ScNbIn2 (space group P4/mmm) / r2SCAN / enthalpy of formation -0.29 eV per atom
BiGaTeBr4 (space group P-1) / the learned potential PET-MAD, at its own relaxed structure and not DFT's / volume of the structure optimised with an ML potential alone 38.84 Å^3/atom / MLFF formation energy at the MLFF-optimized geometry -0.732 eV per atom / ΔE_hull from MLFF-only structural relaxation 47 meV atom⁻¹
Ra2P2PoS5 (space group P-1) / r2SCAN+rVV10 / first-step mass loss due to S release 1.8 %
BiHgO2I (space group C2/c) / DD-r2SCANH with spin-orbit coupling / minimum direct energy gap less the fundamental gap with the dielectric-dependent hybrid DD-r²SCANH 0.07 eV